Simulation summary

[N12] Y2PdAg [P4/mmm], neutral interstitial C, relative to the pure elements, supercell of 32 atoms (remark: doubtful: it includes the strain energy of another functional's geometry): formation energy = 0.50 eV
[r²SCAN] CaRh2GaGe [I4mm], (100) facet, 4.2 Å thick: mean distance to the nearest neighbour = 2.523 Å, distance between the film's outermost nuclei = 2.587 Å, shortest distance between two atoms = 2.373 Å
[PET-OMat-S (machine-learned potential)] SrTl [Pm-3m], (110) facet, 14.2 Å thick: surface energy = 0.37 J/m2
[BEEF-vdW] Ru3CuAl2 [P-3m1], (10-10) surface, 14.5 Å film: work function = 4.83 eV